Simulation summary

Task: estimate the r²SCAN+U result for MnCrO3 [No. 2].
Answer: energy above hull 41 meV/atom and density 5.14 g/cm³

Q: What does r²SCAN+U+rVV10 give for CsK2MnBr5 [I4/mcm]?
A: The electron effective mass is 5.50 electron masses.

Q: What does r2SCAN meta-GGA give for CsCaPSe4 [No. 11]?
A: The r2SCAN gap without the coupling is 2.00 eV.

Task: estimate the r²SCAN+rVV10 result for TiGeTe3 [No. 62].
Answer: volume 29 Å³ per atom